wurtzite GaN with Be on 12.5% of the cation sites and Hf on 12.5% of the cation sites, stress-free, one quasi-random Ga36Be6Hf6N48 cell, single domain | r²SCAN (remark: the same calculation in r2SCAN+rVV10 missed its lab check) | piezoelectric constant d33: 8.4 pm/V | piezoelectric constant d31: -3.3 pm/V | piezoelectric constant d15: -2.2 pm/V | piezoelectric constant d33,f of a clamped film (along c): 5.71 pm/V
wurtzite AlN with Y on 16.7% of the cation sites, with the dopants confined to every second basal plane, stress-free, Al40Y8N48 cell, single domain | HSE (remark: the same calculation in r2SCAN+rVV10 missed its lab check) | piezoelectric constant d33: 8.2 pm/V | piezoelectric constant d31: -3.5 pm/V | piezoelectric constant d15: -4.4 pm/V | piezoelectric constant d33,f of a clamped film (along c): 5.46 pm/V
wurtzite AlN co-doped with Ca (12.5% of cation sites) and Zr (12.5% of cation sites), zero stress, single Al₃₆Ca₆Zr₆N₄₈ SQS, monodomain state | DFT-LDA (remark: the same calculation in r2SCAN+rVV10 missed its lab check) | piezoelectric constant d33: 17.3 pm/V | piezoelectric constant d31: -6.6 pm/V | piezoelectric constant d15: -3.7 pm/V | piezoelectric constant d33,f of a clamped film (along c): 10.08 pm/V
polar orthorhombic (Pca21) Hf0.5Zr0.5O2 with Yb on 6.25% of the cation sites and compensating vacancies on 1.56% of the O sites, stress-free, one quasi-random Hf15Zr15Yb2O63 cell, single domain, axis 1 the long one and 3 along the polarization as counted from fluorite | DFT-LDA (remark: not checked against measurements) | piezoelectric constant d33: -2.9 pm/V | piezoelectric constant d31: -0.2 pm/V | piezoelectric constant d32: -2.6 pm/V | piezoelectric constant d15: -1.2 pm/V | piezoelectric constant d24: 8.5 pm/V | piezoelectric constant d33,f of a clamped film (along c): -3.83 pm/V
polar orthorhombic (Pca2_1) ZrO₂, Y on 6.25% of cation sites, Sc on 6.25% of cation sites, compensating O vacancies on 3.12% of O sites, cell and ions relaxed to zero stress, single Zr₂₈Y₂Sc₂O₆₂ SQS cell, single-domain state, 1 along the long axis, 3 along P measured from the fluorite phase | GGA-PBEsol (remark: not checked against measurements; a more distorted form of the stress-free polar phase is lower) | piezoelectric constant d33: -1.7 pm/V | piezoelectric constant d31: 1.5 pm/V | piezoelectric constant d32: -4.0 pm/V | piezoelectric constant d15: 0.3 pm/V | piezoelectric constant d24: 12.1 pm/V | piezoelectric constant d33,f of a clamped film (along c): -2.64 pm/V
wurtzite Ga0.75Sc0.25N with La on 12.5% of the cation sites, stress-free, one quasi-random Ga30Sc12La6N48 cell, single domain | HSE (remark: the same calculation in r2SCAN+rVV10 missed its lab check) | piezoelectric constant d33: 14.7 pm/V | piezoelectric constant d31: -6.1 pm/V | piezoelectric constant d15: -4.9 pm/V | piezoelectric constant d33,f of a clamped film (along c): 8.42 pm/V
polar orthorhombic (Pca21) ZrO2 with Zn on 3.12% of the cation sites and W on 3.12% of the cation sites, stress-free, one quasi-random Zr30ZnWO64 cell, single domain, axis 1 the long one and 3 along the polarization as counted from fluorite | r²SCAN (remark: not checked against measurements) | piezoelectric constant d33: -2.1 pm/V | piezoelectric constant d31: -7.8 pm/V | piezoelectric constant d32: -3.1 pm/V | piezoelectric constant d15: -5.4 pm/V | piezoelectric constant d24: 8.4 pm/V | piezoelectric constant d33,f of a clamped film (along c): -4.87 pm/V
polar orthorhombic (Pca21) ZrO2 with Al on 6.25% of the cation sites and Ta on 6.25% of the cation sites, stress-free, one quasi-random Zr28Al2Ta2O64 cell, single domain, axis 1 the long one and 3 along the polarization as counted from fluorite | GGA-PBEsol (remark: not checked against measurements) | piezoelectric constant d33: -2.4 pm/V | piezoelectric constant d31: -5.4 pm/V | piezoelectric constant d32: -2.8 pm/V | piezoelectric constant d15: -5.4 pm/V | piezoelectric constant d24: 11.7 pm/V | piezoelectric constant d33,f of a clamped film (along c): -4.76 pm/V
In-doped wurtzite AlN with In on 25% of cation sites, zero stress, single Al₃₆In₁₂N₄₈ SQS, monodomain state | DFT-LDA (remark: the same calculation in r2SCAN+rVV10 missed its lab check) | piezoelectric constant d33: 5.8 pm/V | piezoelectric constant d31: -2.7 pm/V | piezoelectric constant d15: -4.4 pm/V | piezoelectric constant d33,f of a clamped film (along c): 4.14 pm/V
Lu-doped wurtzite GaN with Lu on 33.3% of cation sites, zero stress, single Ga₃₂Lu₁₆N₄₈ SQS, monodomain state | HSE (remark: the same calculation in r2SCAN+rVV10 missed its lab check) | piezoelectric constant d33: 13.5 pm/V | piezoelectric constant d31: -5.5 pm/V | piezoelectric constant d15: -3.8 pm/V | piezoelectric constant d33,f of a clamped film (along c): 7.69 pm/V
Gd-doped wurtzite Al₀.₈₃Sc₀.₁₇N with Gd on 8.33% of cation sites, zero stress, single Al₃₆Sc₈Gd₄N₄₈ SQS, monodomain state | GGA-PBEsol (remark: the same calculation in r2SCAN+rVV10 missed its lab check) | piezoelectric constant d33: 16.3 pm/V | piezoelectric constant d31: -6.3 pm/V | piezoelectric constant d15: -3.7 pm/V | piezoelectric constant d33,f of a clamped film (along c): 9.56 pm/V
orthorhombic Pca2_1 ZrO₂ doped with Ge on 3.12% of the cation sites, with uncompensated vacancies on 3.12% of the O sites, cell and ions relaxed to zero stress, single Zr₃₁GeO₆₂ SQS cell, single-domain state, 1 along the long axis, 3 along P measured from the fluorite phase | r²SCAN (remark: not checked against measurements) | piezoelectric constant d33: -1.9 pm/V | piezoelectric constant d31: -3.6 pm/V | piezoelectric constant d32: -3.8 pm/V | piezoelectric constant d15: -3.6 pm/V | piezoelectric constant d24: 8.9 pm/V | piezoelectric constant d33,f of a clamped film (along c): -4.17 pm/V
polar orthorhombic (Pca2_1) Hf₀.₅Zr₀.₅O₂, La on 3.12% of cation sites, Ga on 3.12% of cation sites, compensating O vacancies on 1.56% of O sites, cell and ions relaxed to zero stress, single Hf₁₅Zr₁₅LaGaO₆₃ SQS cell, single-domain state, 1 along the long axis, 3 along P measured from the fluorite phase | r²SCAN (remark: not checked against measurements) | piezoelectric constant d33: -2.3 pm/V | piezoelectric constant d31: -3.0 pm/V | piezoelectric constant d32: -3.0 pm/V | piezoelectric constant d15: -2.8 pm/V | piezoelectric constant d24: 6.2 pm/V | piezoelectric constant d33,f of a clamped film (along c): -4.09 pm/V
cation-codoped polar orthorhombic ZrO₂ containing Lu (12.5% of cation sites) and Nb (12.5% of cation sites), cell and ions relaxed to zero stress, single Zr₂₄Lu₄Nb₄O₆₄ SQS cell, single-domain state, 1 along the long axis, 3 along P measured from the fluorite phase | GGA-PBEsol (remark: not checked against measurements) | piezoelectric constant d33: -2.5 pm/V | piezoelectric constant d31: -4.1 pm/V | piezoelectric constant d32: -2.9 pm/V | piezoelectric constant d15: -4.1 pm/V | piezoelectric constant d24: 10.9 pm/V | piezoelectric constant d33,f of a clamped film (along c): -4.71 pm/V
wurtzite AlN co-doped with Be (12.5% of cation sites) and Ge (12.5% of cation sites), zero stress, single Al₃₆Be₆Ge₆N₄₈ SQS, monodomain state | r²SCAN (remark: the same calculation in r2SCAN+rVV10 missed its lab check) | piezoelectric constant d33: 4.1 pm/V | piezoelectric constant d31: -1.7 pm/V | piezoelectric constant d15: -2.1 pm/V | piezoelectric constant d33,f of a clamped film (along c): 3.20 pm/V
polar orthorhombic (Pca21) ZrO₂ with In on 12.5% of the cation sites and compensating vacancies on 3.12% of the O sites, cell and ions relaxed to zero stress, single Zr₂₈In₄O₆₂ SQS cell, single-domain state, 1 along the long axis, 3 along P measured from the fluorite phase | r²SCAN+rVV10 (remark: not checked against measurements) | piezoelectric constant d33: -2.4 pm/V | piezoelectric constant d31: -2.5 pm/V | piezoelectric constant d32: -2.7 pm/V | piezoelectric constant d15: -2.0 pm/V | piezoelectric constant d24: 9.1 pm/V | piezoelectric constant d33,f of a clamped film (along c): -4.03 pm/V